Calculated properties

| crystal | space group | system | functional | remark | work function φ [eV] |
|---|---|---|---|---|---|
| Sn2TiSSe5 | Cm | 2D sheet, 1L nanosheet | LDA | doubtful | 5.89 |